DFT results

## Si(100)-2×1 with the dangling bond of every dimer atom saturated by one Cl, etch step (*Ge)2(*SiCl)SiCl + HCl(g) → (*Ge)(*SiCl)SiCl2 + *GeH (HCl breaking the Si-Ge back bond; Ge in place of two of the site's Si neighbours), 1.18 nm² cell
HSE06-D3(BJ)//r2SCAN+rVV10 results
remark: r2SCAN+rVV10 missed its lab check on barriers
activation barrier (from the adsorbed state): 1.75 eV
transition-state energy (relative to the separated reactants): 1.59 eV
reverse barrier: 1.27 eV
overall barrier (largest rise from any state to a later one): 1.75 eV

## amorphous SiO2 surface bearing 1.4 free OH groups per square nanometer, etch step (*O)3SiF + H2O(g) → (*O)2SiF(OH) + *OH (H2O breaking the Si-O back bond), at the Si that starts bonded to F at 1.58, O at 1.62, O at 1.64 and O at 1.66 Å, whose 1.66 Å bond breaks, 1.45 nm² cell
rev-vdW-DF2//r2SCAN+rVV10 results
remark: r2SCAN+rVV10 missed its lab check on barriers; a higher saddle may lie on the way; one patch of a glass that a learned potential made; one site of one small amorphous model; the surface is metastable, as it has a lower form
activation barrier (from the adsorbed state): 0.72 eV
transition-state energy (relative to the separated reactants): 0.03 eV
reverse barrier: 1.49 eV